Q: What does optB88-vdW//rev-vdW-DF2 give for the reaction Ru(EtCp)2* → Ru(EtCp)* + (EtCp)* on Ru(0001) (remark: this method puts whole depositions too far uphill)?
A: The reaction energy E_rxn, non-interacting separate adsorbates is -2.22 eV.

Q: What does optB88-vdW//r²SCAN+rVV10 give for the reaction SiMe3(NHSiMe3) → hmds* + H* (by N-H scission; SiMe3(NHSiMe3) = hexamethyldisilazane) on bare Cu(111) surface (0.88 nm² surface unit cell) (remark: not checked against measurements)?
A: The reaction energy from the separated reactants to the adsorbed products, with the surface annealed is 0.45 eV.

Q: What does r²SCAN on r²SCAN+rVV10 geometries give for the reaction Mg-O + H2O → Mg-OH + H-O of one molecule with one Mg-O bond in a-MgSiO3 (at one 3.04 Å bond picked as typical, with the attacked Mg bonded to 5 O, and the leaving O to 2 Si at angles of 77° and 149° to the bond) (remark: the same calculation in r2SCAN+rVV10 missed its lab check on reaction energies; a learned potential made the glass; other bonds change too; the search is unsure in glasses with a metal; the attacked bond doesn't fully break; counted from a lower form of the glass)?
A: The energy change on reaction, starting from the free gas and the gas-free glass (negative when favoured) is 0.95 eV.

Q: What does RPBE//rev-vdW-DF2 give for SiCl2F2_ad → SiClF2_ad + Cl_ad on PtSi (011) (Si-terminated, axes b < a < c) (remark: not checked against measurements)?
A: The reaction energy E_rxn, non-interacting separate adsorbates is -1.29 eV.

Q: What does r²SCAN+rVV10//rev-vdW-DF2 give for CH3CHCHC(CH3)O(ads) → CH3CCHC(CH3)O(ads) + H(ads) on Si-terminated CoSi2(111) (remark: not checked against measurements)?
A: The reaction energy E_rxn, non-interacting separate adsorbates is 0.30 eV.

Task: estimate the optB88-vdW//rev-vdW-DF2 result for the reaction MoCp2Cl2* + Al(CH3)3* → MoCp2Cl* + Al(CH3)3Cl* on Mo(110) (remark: this method puts whole depositions too far uphill; a pose with a barely broken bond is lower).
Answer: reaction energy E_rxn, non-interacting separate adsorbates -2.07 eV

Q: What does r²SCAN+rVV10 give for the reaction O-H* + Hf(NMe2)4 → O-Hf(NMe2)3* + HNMe2 (Hf(NMe2)4 = tetrakis(dimethylamido)hafnium) on amorphous HfO2 with 6.7 OH per nm² (1.19 nm² cell) (remark: not checked against measurements; one patch of a glass that a learned potential made)?
A: The reaction energy to the adsorbed products, relative to the separated reactants is -3.16 eV, the E(separated products) − E(separated reactants) is -2.08 eV and the by-product desorption energy is 1.08 eV.

Q: What does rev-vdW-DF2 give for CH3CHCH2(ads) → CH2CHCH2(ads) + H(ads) on Si-terminated NiSi2(111) (remark: not checked against measurements)?
A: The reaction energy E_rxn, non-interacting separate adsorbates is 0.15 eV.